Computed values

compound, method, remark, result
cubic SrHg(100)/tetragonal dimolybdenum nitride (001), r2SCAN+rVV10, -, W_sep 2.03 J m-2; minimum distance across the interface d_min 2.66 angstrom; contact potential difference Φ(film) − Φ(substrate) 0.03 eV
monolayer arsenene on Ti3C2Cl2, r2SCAN+rVV10, -, work per unit area to rigidly separate the interface 0.212 J m-2; interface distance d 3.547 angstrom; work function Φ of the contact 4.520 eV; ΔE_vac on adding the sheet 0.100 eV
β-Al0.5Ga1.5O3/β-Al0.75In0.5Ga0.75O3 on β-Ga2O3(010), a dielectric-dependent hybrid + spin-orbit coupling, -, conduction band offset (second layer relative to the first layer) -0.506 eV; calculated energy gap of the first layer 5.440 eV; calculated energy gap of the second layer 4.960 eV
largely disordered BaRu on amorphous HfO2, r2SCAN with HSE06 band edges, a learned potential made the glass; doubtful, p-type barrier height 4.565 eV